crystal  symmetry  method  max. abs. magnetic moment per Fe atom (within atomic spheres) [Bohr magnetons]
tetragonal Rb2KFeOF5  I4mm, #107  HSE06  3.13